Calculated properties

r²SCAN+U run on Bi2CoSnO6 (P21/c), at 300 K finished: median mean free path of heat-carrying phonons = 1.9 nm, thermal-conductivity-weighted median phonon group velocity = 1.9 km/s, median lifetime of the phonons responsible for heat conduction = 1.5 ps
r2SCAN run on ferroelectric lithium tantalate (R3c, No. 161) finished: binding energy Eb of the Frohlich hole polaron = 363 meV, electron Fröhlich polaron binding energy = 246 meV